Calculated properties

Ba(SCN)Cl·H2O (Pnma) by r2SCAN+rVV10 -> field gradient Vzz (O) -15.1 ×10²¹ V/m², field gradient's asymmetry (O) 0.74, quadrupole coupling size (O) 9.38 MHz, highest NQR line (O) 2.59 MHz, field gradient Vzz (N) -4.43 ×10²¹ V/m², field gradient's asymmetry (N) 0.06